Computed values

Calculations on Cd3PbS2Se2 (space group I4/mmm) with r²SCAN (remark: doubtful: the cell and its end members may not have kept one structure) yield a Pb2SSe–Cd2SSe mixing energy (P4/mmm endmembers as reference) of 22.07 meV atom⁻¹.